Simulation summary

Q: What does the spin-polarised Bethe-Salpeter equation (on G0W0's levels from HSE06) give for VMg3O4 (space group Pm-3m, #221)?
A: The lowest d–d excitation energy from the Bethe–Salpeter equation is 1.47 eV.

Task: estimate the the spin-polarised Bethe-Salpeter equation (on G0W0's levels from HSE06) result for juangodoyite Na2Cu(CO3)2 (space group P21/c).
Answer: lowest d–d excitation energy from the Bethe–Salpeter equation 1.42 eV

Q: What does the spin-polarised Bethe-Salpeter equation (on G0W0's levels from HSE06) give for V2MgO5 (space group Cmcm, #63)?
A: The lowest d–d excitation energy from the Bethe–Salpeter equation is 1.37 eV.

Task: estimate the the spin-polarised Bethe-Salpeter equation (on G0W0's levels from HSE06) result for spinel Ni2GeO4.
Answer: lowest d–d excitation energy from the Bethe–Salpeter equation 0.94 eV

Task: estimate the the spin-polarised Bethe-Salpeter equation (on G0W0's levels from HSE06) result for ScTiO3 (space group R-3).
Answer: lowest d–d excitation energy from the Bethe–Salpeter equation 0.34 eV

Q: What does the spin-polarised Bethe-Salpeter equation (on G0W0's levels from HSE06) give for VY3O6 (space group Cmc2_1, #36)?
A: The lowest d–d excitation energy from the Bethe–Salpeter equation is 0.44 eV.

Q: What does the spin-polarised Bethe-Salpeter equation (on G0W0's levels from HSE06) give for rock-salt NiO?
A: The lowest d–d excitation energy from the Bethe–Salpeter equation is 1.06 eV.

Task: estimate the the spin-polarised Bethe-Salpeter equation (on G0W0's levels from HSE06) result for pseudobrookite Ti2CoO5.
Answer: lowest d–d excitation energy from the Bethe–Salpeter equation 0.09 eV